Simulation summary

RPBE//rev-vdW-DF2 run on reaction Ta((CH3)3CN)(NH)* → Ta((CH3)3CNH)N* on N-terminated ε-TaN(10-11) (remark: this method puts whole depositions too far uphill) finished: ΔEr (each adsorbed species calculated separately) = 0.20 eV
optB88-vdW//rev-vdW-DF2 run on the reaction CH3CHC(O)CHCHCCH* → CH2CHC(O)CHCHCCH* + H* on Mo(110) (remark: not checked against measurements) finished: ΔEr (each adsorbed species calculated separately) = -0.54 eV
rev-vdW-DF2 run on the reaction Ti(N(CH3)2)2Cl2* + Al(CH3)3* → Ti(N(CH3)2)2Cl* + Al(CH3)3Cl* on Al-terminated Al3Ti(110) (remark: this method puts whole depositions too far uphill) finished: ΔEr (each adsorbed species calculated separately) = 0.42 eV
optB88-vdW//rev-vdW-DF2 run on reaction of adsorbed Al(CH3CH(CH2)CH3)2 with adsorbed RhCl(PF3)2 to give adsorbed Al(CH3CH(CH2)CH3)2Cl and Rh(PF3)2 on the Al/Rh-terminated (110) surface of RhAl (remark: this method puts whole depositions too far uphill; an adsorbate has partly split) finished: ΔEr (each adsorbed species calculated separately) = -0.81 eV
rev-vdW-DF2//r2SCAN+rVV10 run on hydroxylated m-ZrO2(-111), bridging OH coverage 4.5 nm⁻², reaction Zr(NMe2)4 → Zr(NMe2)3* + NMe2* (Zr(NMe2)4 = tetrakis(dimethylamido)zirconium) at a full inhibitor layer of (dimethylamino)trimethylsilane (bound by SiMe3(NMe2) + H* → SiC3H9* + C2H7N; 3.0 per nm²), less one molecule per cell,, in-plane cell area 1.33 nm² (remark: not checked against measurements; other bonds change too) finished: E(adsorbed products) − E(separated reactants) = -1.16 eV
HSE06-D3(BJ)//r2SCAN+rVV10 run on otherwise clean Si(001)-2×1, reaction SiH2Cl* → SiHCl* + H* (decomposition of an adsorbed fragment; the group's H moves to a surface Si atom that is bonded to its site, and its Si atom bonds to a surface Si atom that is bonded to its site) at neighbouring atoms of two dimers in one row (Si-SiH2Cl and Si-Cl), 2.36 nm² cell (remark: not checked against measurements; a bare dimer is flat rather than buckled in some state; a structure isn't fully relaxed; its electronic state is in doubt) finished: ΔEr (product at best site found) = -0.93 eV
rev-vdW-DF2 run on the reaction RuCl(CO)* → RuCl* + CO* on Al-terminated RuAl(100) precovered with 5.6 I per nm², 1.07 nm² cell (remark: this method puts whole depositions too far uphill; the surface itself rearranges) finished: ΔEr (each adsorbed species calculated separately) = 0.97 eV
RPBE//rev-vdW-DF2 run on bond-breaking step that turns adsorbed AlBr2Cl into adsorbed AlBrCl plus bromine adatom on Al/Sc-terminated Al3Sc(111) (remark: this method puts whole depositions too far uphill) finished: ΔEr (each adsorbed species calculated separately) = -0.23 eV
rev-vdW-DF2//r2SCAN+rVV10 run on clean Si(001)-(2×1) under +1.5% biaxial strain, reaction C (adatom) + Si (top layer) → C (top layer) + Si (adatom) (an adatom's exchange into the top layer), in-plane supercell area 2.44 nm² (remark: not checked against measurements; a bare dimer is flat rather than buckled in some state; on this stretched face a flat dimer may be lower) finished: reaction energy = -0.49 eV
r2SCAN on r2SCAN+rVV10 geometries run on TiSi2O6 in non-crystalline form, reaction Ti-O + H2O → Ti-OH + H-O of one molecule with one Ti-O bond, attack at Ti 6-fold coordinated by O, leaving O 3-fold coordinated by Ti at 92° and 98° to the reacting bond, one 2.18 Å bond chosen for low TS and product energies (remark: the same calculation in r2SCAN+rVV10 missed its lab check on reaction energies; a learned potential made the glass; other bonds change too; the search is unsure in glasses with a metal) finished: energy of the product minus that of the free molecule plus the empty glass = -1.42 eV
r2SCAN+rVV10//rev-vdW-DF2 run on the reaction Rh(cyclo[CCHCHCHCH])(CO)2* → Rh(CO)2* + cyclo[CCHCHCHCH]* on Si-terminated MnP-type RhSi(011) (axes b < a < c) (remark: this method puts whole depositions too far uphill) finished: ΔEr (each adsorbed species calculated separately) = -0.30 eV
rev-vdW-DF2//r2SCAN+rVV10 run on bare IrO2(110), etch step CH3Cl(g) → CH3 (on 1 Ir) + Cl (on 1 Ir) (CH3Cl breaking its C-Cl bond), 1.20 nm² cell (remark: not checked against measurements; its electronic state is in doubt) finished: reaction energy from the separated reactants to the product = -2.33 eV